{"formula": "NaBaH3", "sg": "R-3c, No. 167", "case": "element: H, temperature: 600, vacancies: 0", "xc": "PET-MAD corrected by r2SCAN, by classical dynamics", "remark": "an upper limit", "log₁₀ H tracer diffusivity (or upper bound) in the defect-free crystal at 600 K from MD with a DFT-corrected potential [cm²/s]": -8.12, "log₁₀ H-ion conductivity (or upper bound) of the defect-free crystal at 600 K from MD with a DFT-corrected potential [S/cm]": -2.91}